DFT results

## Ba2Au3Ga4Ge (space group P-4m2, No. 115)
r²SCAN results
states at Fermi level with spin-orbit coupling: 0.50 per eV per atom

## SrAg2AuBr8 (space group P2/m, No. 10)
r²SCAN+rVV10 results
states at Fermi level with spin-orbit coupling: 0.33 per eV per atom

## Mg2Hf2Rh3 (space group R-3m, No. 166)
r²SCAN results
states at Fermi level with spin-orbit coupling: 0.53 per eV per atom
cohesive energy with spin-orbit coupling: 5.19 eV/atom

## La4Sb3Te (space group P2/c, No. 13)
r²SCAN+rVV10 results
states at Fermi level with spin-orbit coupling: 0.30 per eV per atom

## Zr2Au3Al4 (space group Cmce, No. 64)
r²SCAN results
states at Fermi level with spin-orbit coupling: 0.29 per eV per atom

## K2Tl2Te2S (space group C2/m, No. 12)
r²SCAN+rVV10 results
states at Fermi level with spin-orbit coupling: 0.03 per eV per atom

## BaAu4Sn (space group Cmcm, No. 63)
r²SCAN results
states at Fermi level with spin-orbit coupling: 0.21 per eV per atom

## Y2Pd5Au (space group I4/mmm)
r²SCAN results
states at Fermi level with spin-orbit coupling: 0.18 per eV per atom

## TlCuSbSe3 (space group P2_1/m, No. 11)
r²SCAN+rVV10 results
states at Fermi level with spin-orbit coupling: 0.40 per eV per atom

## NbPd2Pt5 (space group I4/mmm, No. 139)
r²SCAN results
states at Fermi level with spin-orbit coupling: 0.96 per eV per atom

## CaYAuZn (space group P4mm)
r²SCAN results
states at Fermi level with spin-orbit coupling: 0.56 per eV per atom

## MgZr6Sn (space group P-6m2, No. 187)
r²SCAN results
states at Fermi level with spin-orbit coupling: 0.44 per eV per atom

## Co5Ir2 (space group C2/m, No. 12)
r²SCAN results
states at Fermi level with spin-orbit coupling: 0.77 per eV per atom
cohesive energy with spin-orbit coupling: 5.10 eV/atom

## Ni2RhTe2 (space group P2_1/m, No. 11)
r²SCAN results
states at Fermi level with spin-orbit coupling: 0.48 per eV per atom

## Fe4Pd3Pt2 (space group C2/m, No. 12)
r²SCAN results
states at Fermi level with spin-orbit coupling: 0.67 per eV per atom

## Pu2SbTe (space group P4/mmm, No. 123)
r²SCAN+rVV10 results
states at Fermi level with spin-orbit coupling: 2.35 per eV per atom